Computed values

Within r²SCAN, Zr₃Ti₃C₂N₄ (#8) is found to have an electronic density of states near the Fermi level (within about 0.4 eV) of 0.331 states/eV per atom. Within GGA-PBE, Fe₅CuSe₆ (#148) (+1% biaxial strain in the (0001) plane) is found to have an electronic density of states near the Fermi level (within about 0.4 eV) of 0.964 states/eV per atom, a spin polarisation of the electronic states near the Fermi level of -34.74 %, a highest spin moment of any atom of 2.562 μB, an E_strain of 1.452 meV atom⁻¹ and a half-trace of the in-plane stress tensor (compression negative) of 1.302 GPa. VNbMo₂O₁₀ (#99) (+1.2% shear strain between [001] and [100]) was studied in GGA-PBE, where its electronic density of states near the Fermi level (within about 0.4 eV) equals 0.250 states/eV per atom, its spin polarisation of the electronic states near the Fermi level equals -10.10 %, its highest spin moment of any atom equals 0.545 μB, its E_strain equals 0.147 meV atom⁻¹ and its shear stress equals 0.240 GPa. Au3Cu5O4 (C2) (on the lattice of In3Cu5O4) was studied in GGA-PBEsol, where its electronic density of states near the Fermi level (within about 0.4 eV) equals 0.171 states/eV per atom. Lu₄PdCd (#216) (on the lattice of Lu4NiCd) was studied in GGA-PBEsol, where its electronic density of states near the Fermi level (within about 0.4 eV) equals 0.836 states/eV per atom. tungsten mononitride (#186) was studied in GGA-PBE, where its electronic density of states near the Fermi level (within about 0.4 eV) equals 0.371 states/eV per atom. chromium monosilicide (#194) (no spin) was studied in GGA-PBE, where its electronic density of states near the Fermi level (within about 0.4 eV) equals 1.126 states/eV per atom and its ΔE vs. ferromagnetic start equals 54.55 meV per Cr atom. Ba2MnCdO4 (P4/mmm) (+2.4% biaxial strain in the (001) plane) was studied in GGA-PBEsol, where its electronic density of states near the Fermi level (within about 0.4 eV) equals 0.160 states/eV per atom, its highest spin moment of any atom equals 2.374 μB and its half-trace of the in-plane stress tensor (compression negative) equals 4.125 GPa. Within AM05, ThCoGa4 (Cmcm) is found to have an electronic density of states near the Fermi level (within about 0.4 eV) of 0.427 states/eV per atom. SrFeCO2 (P4/mmm) (no spin) was studied in GGA-PBE, where its electronic density of states near the Fermi level (within about 0.4 eV) equals 0.848 states/eV per atom and its energy difference E − E(FM start) equals 345.1 meV per Fe atom. Within r²SCAN, NbMo₃N₄ (#164) is found to have an electronic density of states near the Fermi level (within about 0.4 eV) of 0.436 states/eV per atom. Fe₂In (#65) was studied in r²SCAN+rVV10 (remark: not the ground state), where its electronic density of states near the Fermi level (within about 0.4 eV) equals 0.488 states/eV per atom and its highest spin moment of any atom equals 2.644 μB. Within GGA-PBE, Zr₄Co₇Ge₆ (#229) (-1.5% uniaxial strain along [001]) is found to have an electronic density of states near the Fermi level (within about 0.4 eV) of 0.541 states/eV per atom, an E_strain of 2.311 meV atom⁻¹ and a uniaxial stress (tension positive) of -3.420 GPa. TiTa₂NbO₈ (#65) (at 4 GPa) was studied in GGA-PBE, where its electronic density of states near the Fermi level (within about 0.4 eV) equals 0.538 states/eV per atom. V₄Ni₄GeSi₃ (#6) was studied in WC, where its electronic density of states near the Fermi level (within about 0.4 eV) equals 0.816 states/eV per atom. Within DFT-LDA, Si3C2Ge (P3m1) is found to have an electronic density of states near the Fermi level (within about 0.4 eV) of 0.141 states/eV per atom.